Simulation summary

Compound; Space group; System; experiment; Functional; Remark; Magnetic moment [Bohr magnetons per atom]
VZrHfTe6; P3m1, #156; +4.5% uniaxial strain along [1-100], other dimensions held; -; PBE+D3(BJ); -; 0.14
GaMn2CrN; P4/mmm, #123; -; -; DFT-PBE; -; 0.45
Mn2As (dimanganese arsenide); P4/nmm, #129; -1.2% uniaxial strain along [110]; -; DFT (LDA); -; 1.66
CuNi2Ti; Fm-3m, #225; on the lattice of TiNi2Au; -; DFT-PBEsol; -; 0.00
beta-cobalt; -; -; saturation moment per atom = 1.7 μB (fcc, approximate value); DFT-PBE; -; 1.66
V4FeS8; F-43m; -; -; SCAN; -; 0.77
MnTiCa2O6; P4/mmm, #123; -; -; WC; not the ground state; 0.30
Cd2CrPO6; Cmcm; -; -; DFT-r2SCAN; -; 0.00
CuAg2Co; R3m, #160; -3% uniaxial strain along [0001]; -; DFT (LDA); -; 0.37
VRb2O3F; Pnma, #62; -; -; DFT-r2SCAN; -; 0.00
Co7Ru; P4/mmm, #123; -; -; vdW-DF-C09; -; 1.10
FePt3; Pm-3m, #221; on the lattice of Ni3Fe; unstrained FePt3 (disordered, Fm-3m): saturation moment per atom = 1 μB (disordered by plastic deformation, 24.9 at.% Fe); DFT (LDA); -; 0.71
VTiO4; Cmmm, #65; -1.6% biaxial strain in the (100) plane; -; DFT-PBE; -; 0.17
CrW2O9; Cmmm, #65; on the lattice of W2MoO9; -; DFT-PBE; -; 0.00
L12 MnNi3; Pm-3m, #221; -; saturation moment per atom = 1.1 μB (Cu3Au type, 0 K, ordered); DFT-PBE; -; 1.20
MnFe2Cs5O6; I-42d, #122; -; -; DFT-r2SCAN; -; 0.86